Simulation summary

Task: estimate the r²SCAN+SOC result for Ir2RhCo4Ni in P4/mmm.
Answer: magnetic moment per atom 1.35 μ_B/atom

Task: estimate the HSE06 result for Sc4TiSe3 in Cmmm (remark: not the ground state).
Answer: magnetic moment per atom 0.48 μ_B/atom

Task: estimate the LDA result for Li2ReCl6 in P-31m (remark: not the ground state).
Answer: magnetic moment per atom 0.33 μ_B/atom

Q: What does OFR2 give for MgMnFe2N in #123?
A: The magnetic moment per atom is 0.86 μ_B/atom.

Task: estimate the PBEsol result for Cr4Co2CAs in #164 (at the lattice parameters of Cr4Zn2CAs).
Answer: magnetic moment per atom 0.07 μ_B/atom

Q: What does r²SCAN+SOC give for FeTl3 in #136?
A: The magnetic moment per atom is 0.67 μ_B/atom.

Q: What does AM05 give for TiNi7 in #187 (at the lattice parameters of VNi7)?
A: The magnetic moment per atom is 0.11 μ_B/atom.

Q: What does HSE06 give for MnPtNi2N in P4/mmm (spins up-up-down)?
A: The magnetic moment per atom is 0.52 μ_B/atom.